Computed values

crystal; symmetry; case; method; remark; result
GaAs (F-43m) with F on 3.12% of the As sites (6.9×10²⁰ cm⁻³); -; periodic array of neutral dopants, at the undoped r2SCAN lattice, site symmetry mm2; r2SCAN; -; "mean linear eigenstrain of the cell -0.277 %; doping-induced linear strain coefficient β (ε = βN) -4.03 Å3"
the reaction Al(CH3CH(CH2)CH3)2F* → Al(CH3CH(CH2)CH3)2* + F* on Al-terminated Ni2Al3(10-11); -; -; harmonic transition-state theory on optB88-vdW//rev-vdW-DF2; the same calculation in rev-vdW-DF2 missed its lab check on barriers; "log₁₀ of the forward rate constant k_f (s⁻¹) at 200 °C 6.5; log₁₀ of the forward rate constant k_f (s⁻¹) at 300 °C 7.6; log₁₀ of the forward rate constant k_f (s⁻¹) at 400 °C 8.5; log10 of the backward rate constant in site⁻¹ s⁻¹ at 300 °C and unit coverages 9.7; log10 of the reaction probability per gas-surface collision at 300 °C 0.0"
incoming O atom adsorbed on Mo(110) with 3.6 PF3 per nm² already on the surface; -; 1.12 nm² cell; rev-vdW-DF2; this method missed its lab check on clean surfaces; "formation energy relative to H2O(g) and H2(g) -1.83 eV; change in adsorption energy relative to the clean surface (positive = weaker binding) -0.01 eV"
Si dangling bond (backed by three Si) with added OH near the Al2O3/Si(001) interface; -; 0.6 Å into the Si from interface 2, the lower (001) face of Si against Al2O3; HSE06; "one site in one model; its depth differs with its charge"; total spin magnetisation in charge state 0 0.00 μB
cleavage of SiHCl3* into SiCl3* + H* on a TaSi2(10-12) slab terminated by Si and pre-covered by 7.9 CH3 per nm²; -; 1.53 nm² cell; optB88-vdW//rev-vdW-DF2; "the same calculation in rev-vdW-DF2 missed its lab check on clean surfaces' barriers; the surface itself rearranges; the layer has a lower arrangement that the search missed; the barrier may be too low, as DFT didn't follow the whole path"; activation energy (E_a) relative to the adsorbed reactant state 1.09 eV
NiAl thermal ALD with alternating Ni(CO)4 and Al(CH3)3 pulses, Ni(CO)4 first, on Al-terminated NiAl(100); -; doses: 10 Pa for 2 s then 100 Pa for 10 s, with 5 s purges; a mean-field microkinetic model on rev-vdW-DF2 (worse than guessing on published processes); "this model missed its lab check; growth from the precursor alone may be false; the model has no sink for the precursor's carbon, so any that stays limits growth; saturation is unsure, as dense layers rebuild the surface; the cycles deposit an excess of the co-reactant's metal, with solid C favoured; not yet steady"; "net GPC (Al, 400 °C) 2.2 atoms/nm²; net GPC (Ni, 400 °C) 0.00 atoms/nm²"
surface step AlH3(N(CH3)3)* → N(CH3)3* + AlH3* on F-precovered Ru(0001) (11.8 F per nm²); -; 1.02 nm² cell; harmonic transition-state theory on rev-vdW-DF2; "this method missed its lab check on clean surfaces' barriers; any barrier to entering the layer is left out; only an estimate, as no saddle converged; may be too fast, as any rise to the separated fragments isn't counted"; log10(reaction probability per collision from the gas) at 300 °C, site blocking by the layer ignored 0.0
C; Fd-3m; S on C's site next to interstitial H, charge -1, Cs symmetry, local vibrational mode: the 2nd highest of 3, a bend or wag of H across its bond to S; HSE06 at r2SCAN's lattice; -; harmonic wavenumber 2014 cm-1
amorphous Ga2O3; -; "O atom (of a hydroxyl; neighbours Ga at 1.88 Å (which has 4 O), Ga at 1.93 Å (5 O); H at 0.979 Å; 0.98 Å from the defect) at an O vacancy holding two H (charge +2; as one H on metal and a hydroxyl; the missing O was bonded to 3 Ga; nearest metals Ga at 1.9 Å, Ga at 2.3 Å, Ga at 2.5 Å, Ga at 2.7 Å and Ga at 2.9 Å)"; HSE06 on r2SCAN geometries; "such values missed their lab check; a learned potential made the glass"; "C_Q (e²qQ/h) of ¹⁷O 6.72 MHz; EFG asymmetry parameter η 0.53"
4H-SiC; P63mc; Al on Si's site next to Cl on C's site, 4H polytype, charge +1, spin 1/2, on the hexagonal site of C and the hexagonal site of Si, about Cs symmetry, nucleus: Cl with 3 Si at 2.24 to 2.48 Å and 1 Al at 2.30 Å, part of the defect, 2.48 Å from the atom with the most spin; HSE06; "the isotropic part lacks core polarization; in a test radical the isotropic part was over 25% off the all-electron value"; "³⁵Cl A-tensor eigenvalue with the smallest absolute value 66.0 MHz; ³⁵Cl HFC tensor principal component (intermediate in magnitude) 66.7 MHz; largest-magnitude principal component of A(³⁵Cl) 72.1 MHz"
added Y atom in a-Ru80P20; -; relaxed from the largest voids, mean over sites; r2SCAN; "this method missed its lab check; a learned potential made the glass; some hops end in hardly any well; single hops understate the barrier to diffusion"; minimum single-hop barrier 1.99 eV
splitting of chemisorbed Rh(C2H4) into a rhodium adatom and adsorbed C2H4 on Rh(100); -; -; harmonic transition-state theory on RPBE//rev-vdW-DF2; an earlier saddle may be higher; "log₁₀ of the forward rate constant k_f (s⁻¹) at 200 °C 5.8; log₁₀ of the forward rate constant k_f (s⁻¹) at 300 °C 6.9; log₁₀ of the forward rate constant k_f (s⁻¹) at 400 °C 7.7; log10 of the backward rate constant in site⁻¹ s⁻¹ at 300 °C and unit coverages 9.9"
ferroelectric Pca2_1 Hf0.5Zr0.5O2(111) film sandwiched between Ru(0001) electrodes under short-circuit conditions; -; 6 cation planes thick, ordered alloy, hcp Ru strained to fit the film, abrupt single-domain model, polarization counted from cubic fluorite, with V in place of all the outermost cations and 1/2 O added for each outermost cation at its top interface, at the bottom electrode; r2SCAN+rVV10; "this method missed its lab check; sensitive to spin; includes any change in the interface's bonding"; "change in electron Schottky barrier height on polarization reversal (P away from minus toward the electrode) -0.17 eV; effective electrode screening length (λ_eff) -0.021 Å"
A-type La2O3; -; substitutional bismuth on the lanthanum site, charge -2, atom: Bi with 4 O at 2.34 to 2.48 Å, part of the defect; r2SCAN; metastable, as the same atoms form a lower defect; QTAIM atomic charge of Bi in the ground state 0.75 e
antipolar orthorhombic Pbca ZrO2 with 1.56% uncompensated O vacancies on the O sites; -; clamped to the polar phase's (111) plane at 0% biaxial strain, in its own lowest orientation, Zr32O63 cell; r2SCAN+rVV10; not checked against measurements; energy relative to the polar orthorhombic Pca2_1 film -14.5 meV per formula unit
gas-phase silyl group transfer between ZrF4 and SiHCl3 producing Zr(SiCl3)F3 and HF; -; -; ωB97X-D3(BJ); an atom bridges the metal and another atom in the product; "S(products) − S(reactants) at 298 K and 1 bar 0.1 J/(mol K); ΣZPE(products) − ΣZPE(reactants) -2.7 kJ mol⁻¹"
bare CoSi2(111), ending in a Si-Co-Si trilayer; -; ordered monolayer of the thiol C12H26S (R-SH → RS* + ½ H2, R = dodecyl), 4.1 molecules per nm², 2 per cell; rev-vdW-DF2; this kind of calculation missed its lab check; monolayer thickness (top atom of the uncoated surface to top atom of the molecules, excluding H) 12.5 Å
a free-standing (101) film of 6 cation layers cut from rutile (P42/mnm) GeO2; -; 2×1 cell, with 6 H2O taken up on each face per 46 Å² cell; one-shot HSE06 on r2SCAN+rVV10 orbitals and geometries; "not checked against measurements; some molecules are loosely bound and turn easily; sensitive to the arrangement of H; the k-mesh can miss a band edge"; "VBM depth below the mean vacuum level of the two faces 7.26 eV; average electron affinity (EA) of the top and bottom surfaces 3.14 eV; calculated band gap (counting any surface states) 4.12 eV"
interstitial C defect in the near-interface region of a SiO2/4H-SiC(11-20) stack; -; 4.6 Å into the amorphous SiO2 from interface 2, bonded to 1 O + 1 Si at charge +2, bonded to 1 O + 2 Si at charge -2; HSE06; "one site in one model; includes a wider rearrangement of the stack; its rebonding leaves an atom further out short of a bond; not converged with the cell's size; this method missed its lab check"; effective correlation energy U for defect charge q = +1 -1.38 eV
aqueous-phase scission of the silicon–germanium bond in SiHF2-GeH3 (a molecular model for SiGe) by the HF2⁻ ion; -; 3 further explicit waters, etchant at 1 mol/L, associative path; ωB97M-V/C-PCM//B3LYP-D4; this method missed its lab check; ΔG of TS1 for Si-F bond formation at 25 °C with respect to the separate reactants 22.3 kJ mol⁻¹
bare Cu(100) surface; -; "surface Cu atom (bonded to 8 Cu, and to Hf of the adsorbate; 0.3 Å below the adsorbate-free surface's top heavy atom) beside intact adsorbed HfCl4, coverage 0.99 per nm²"; PBEsol ΔSCF on r2SCAN+rVV10 geometries; its lab check passed, but had no case like this; "BE(Cu 2p3/2) relative to the Fermi edge with single-line experimental calibration 933.26 eV; Cu 2p3/2 relative binding energy (substrate line set to zero) 0.45 eV"
F-doped amorphous Ga-Zn-O (one F_O, Ga:Zn = 1:1); -; at an O site originally bonded to Ga at 1.83 Å, Zn at 1.97 Å, Zn at 2.07 Å, Zn at 2.31 Å; HSE06; "a learned potential made the glass; not checked against measurements; one site in one model"; Fermi level, counted upwards from the conduction band minimum, at which the ion takes two electrons and parts into a neutral O vacancy and a distant ion (charge +1) -0.05 eV
bare Co(0001) surface; -; "C atom (bonded to 3 H and C; 3.8 Å above the adsorbate-free surface's top heavy atom) of intact adsorbed AlEt3, coverage 1.19 per nm²"; r2SCAN ΔSCF on r2SCAN+rVV10 geometries; "not checked against measurements; partly dissociated, with a bond stretched by over 18%; at best metastable, as a reacted form is lower; the hole is probably overscreened in this small cell"; "core-level C 1s binding-energy shift (relative to C bonded to 3 H and C in gaseous AlEt3, after adding the adsorbate-free surface's work function) -0.91 eV; final-state (screening) part of the C 1s shift (relative to C bonded to 3 H and C in gaseous AlEt3, after adding the adsorbate-free surface's work function) -1.76 eV"
reaction CuI* → Cu* + I* on Al-terminated θ-CuAl2(001) precovered with 21.9 Cu per nm²; -; 1.46 nm² cell; harmonic transition-state theory on RPBE//rev-vdW-DF2; "the surface itself rearranges; the layer rearranges into a lower form than its reference; an adsorbed state may be short-lived; it may split as it lands; the layer has a lower arrangement that the search missed; the barrier may be far too high, as the path may not begin at the reactant's lowest pose; counts from the reactant's rearranged layer; the top may be too high, as its layer is in a higher form than the reactant's; the layer is metastable"; "log₁₀ of the forward rate constant k_f (s⁻¹) at 200 °C 2.5; log₁₀ of the forward rate constant k_f (s⁻¹) at 300 °C 4.4; log₁₀ of the forward rate constant k_f (s⁻¹) at 400 °C 5.7"
insertion channel of the gas-phase SiCl2 + Sn(CH3)4 reaction leading to Sn(SiCl2CH3)(CH3)3; -; -; ωB97X-D3(BJ); -; "d(Sn-C) for the reacting bond of reactant 1 2.14 Å; Mayer bond index for the Sn-C bond that reacts in the first reactant 1.02; Sn partial charge in the first reactant (Hirshfeld scheme) 0.52 e"
polar orthorhombic (Pca21) HfO2 with Al on 3.12% of the cation sites and H on 1.56% of the anion sites; -; stress-free, one quasi-random Hf31AlO63H cell; LDA; not checked against measurements; mean electronic dielectric constant 5.14
amorphous indium-zinc oxide (1:2 In:Zn); -; "O atom (bonded to 4 Zn; 3.22 Å from the defect) at interstitial H (charge -1; as H on metal; nearest metals Zn at 1.7 Å, Zn at 1.7 Å, Zn at 2.6 Å, Zn at 2.7 Å and Zn at 2.9 Å)"; HSE06 on r2SCAN geometries; "such values missed their lab check; a learned potential made the glass; usually not the lowest form at this charge; includes a lasting rearrangement of the glass"; C_Q (e²qQ/h) of ¹⁷O -1.90 MHz
Sb substituting for Si at the coincidence interface of tetragonal MoSi2(110) with N-terminated wurtzite AlN(000-1); -; most stable site, one solute atom per 0.71 nm², matched at 4:9 surface cells, rotated by 0.1°, AlN strained by -2.8% and -3.1%; r2SCAN; an idealized interface, with no sites tried inside the AlN; "shortest Sb-N distance from the solute 2.11 Å; shortest Sb-Mo distance from the solute 2.72 Å; shortest Sb-Si distance from the solute 2.79 Å; Bader charge of the Sb solute 0.20 e; Voronoi cell volume of the Sb solute 18.1 Å3"
clean (10-10) surface of AlN; -; "N atom (in C10H24N3W; bonded to 2 C and W, and to Al of the surface) of reacted W(NtBu)2(NMe2)2 (split into C10H24N3W (on Al and N) and C2H6N (on Al)), coverage 0.59 per nm²"; r2SCAN ΔSCF on r2SCAN+rVV10 geometries; "its lab check passed, but had no case like this; other products may be lower"; "N 1s core ionization energy (relative to the vacuum level of the surface with no adsorbate, calibrated using one experimental peak) 403.94 eV; N 1s relative binding energy (substrate line set to zero) 2.83 eV; initial-state term of ΔE_B(N 1s) relative to the substrate line 2.52 eV; N 1s final-state shift vs. the substrate line 0.31 eV"
P on Si's site near the interface of SiO2 on Si0.75Ge0.25(001) strained to Si; -; 1.1 Å into the amorphous SiO2 from interface 1, at a site bonded to 4 O; r2SCAN; "one site in one model; shallow levels aren't counted"; stable charge state q for E_F anywhere in the Si0.75Ge0.25 band gap 1 e
gaseous LaH(OEt)2; -; name: diethoxohydridolanthanum; ωB97X-D3(BJ); -; "La Hirshfeld charge 0.93 e; charge from Hirshfeld population analysis on the lone H bound to the central La -0.30 e; Hirshfeld charge on each ethoxo ligand -0.32 e"
Sr- and W-codoped o-HfO2 (Pca2₁), Sr at 3.12% and W at 3.12% of the cation sublattice; -; stress-free, one quasi-random Hf30SrWO64 cell, lowest unconstrained path found for polarization reversal in 32 formula units; r2SCAN; "not checked against measurements; its saddle is one of uniform reversal"; activation barrier for ferroelectric switching 48.2 meV per formula unit